Computed values

Within OFR2, HfSc2Pt2Ag3 (Amm2) (at 20 GPa) is found to have an electronic DOS in a window of about ±0.2 eV centered on the Fermi energy of 0.516 states/eV per atom. RuCo3Cu (R3m) was studied in MS1, where its electronic DOS in a window of about ±0.2 eV centered on the Fermi energy equals 0.849 states/eV per atom, its spin polarization near the Fermi level equals -17.88 % and its maximum local spin moment equals 1.776 μB. Ni7Si (Fm-3m) ([111] axis strained uniaxially by -2.4%) was studied in DFT (PBEsol), where its electronic DOS in a window of about ±0.2 eV centered on the Fermi energy equals 1.254 states/eV per atom, its spin polarization near the Fermi level equals -62.25 %, its maximum local spin moment equals 0.575 μB, its energy difference ΔE with respect to the unstrained lattice equals 6.886 meV per atom and its σ (uniaxial, tension positive) equals -8.748 GPa. Within r2SCAN+rVV10, LaScPtFeZn4 (Amm2) is found to have an electronic DOS in a window of about ±0.2 eV centered on the Fermi energy of 0.610 states/eV per atom, a spin polarization near the Fermi level of -15.48 % and a maximum local spin moment of 2.692 μB. Cr4NiGaC2 (P-6m2) was studied in DFT (r2SCAN), where its electronic DOS in a window of about ±0.2 eV centered on the Fermi energy equals 0.957 states/eV per atom. Within MGGAC, Sc5HfLi4 (P4/mmm) is found to have an electronic DOS in a window of about ±0.2 eV centered on the Fermi energy of 1.210 states/eV per atom. Within DFT (r2SCAN), Ag5Li4 (I4/mmm) is found to have an electronic DOS in a window of about ±0.2 eV centered on the Fermi energy of 0.301 states/eV per atom. Within DFT-LDA, CuSn3O4 (P4mm) is found to have an electronic DOS in a window of about ±0.2 eV centered on the Fermi energy of 0.218 states/eV per atom. Within DFT (PBEsol), MnCu5As (P4/mmm) (at 20 GPa) is found to have an electronic DOS in a window of about ±0.2 eV centered on the Fermi energy of 0.530 states/eV per atom, a spin polarization near the Fermi level of -29.38 % and a maximum local spin moment of 3.328 μB. TiAg (Pm-3m) was studied in DFT (r2SCAN), where its electronic DOS in a window of about ±0.2 eV centered on the Fermi energy equals 0.740 states/eV per atom, its average electron speed at the Fermi level equals 3.711 10⁵ m/s, its spin polarization near the Fermi level equals 7.44 %, its maximum local spin moment equals 0.852 μB and its relative energy vs. the P4/mmm polymorph equals -11.09 meV per atom. Within WC, W2PtAl3 (R-3m) is found to have an electronic DOS in a window of about ±0.2 eV centered on the Fermi energy of 0.497 states/eV per atom. Within MS-B86bl, Hf2SnO (Cc) is found to have an electronic DOS in a window of about ±0.2 eV centered on the Fermi energy of 0.273 states/eV per atom. Rh3Co2 (Cmmm) was studied in AM05, where its electronic DOS in a window of about ±0.2 eV centered on the Fermi energy equals 1.350 states/eV per atom, its spin polarization near the Fermi level equals 4.84 % and its maximum local spin moment equals 1.719 μB. Pt3TeSe3S2 (Cm) (-4.5% biaxial strain in the (010) plane) was studied in hybrid DFT (HSE06), where its electronic DOS in a window of about ±0.2 eV centered on the Fermi energy equals 0.104 states/eV per atom. Within optPBE-vdW, Nb5CuAl4 (P4/mmm) (biaxial ε∥ = +1.6%, (110) plane) is found to have an electronic DOS in a window of about ±0.2 eV centered on the Fermi energy of 0.600 states/eV per atom, an energy difference ΔE with respect to the unstrained lattice of 1.221 meV per atom and an average of the two in-plane principal stresses (tension taken as positive) of 0.992 GPa. Nb3Ta2W3 (Immm) was studied in HISS, where its electronic DOS in a window of about ±0.2 eV centered on the Fermi energy equals 0.652 states/eV per atom.